DFT results

PdNiSi$_{2}$ (P2$_{1}$/m), neutral interstitial Pd, 32-atom cell / PBE / maximum change in position of a host atom 2.416 Å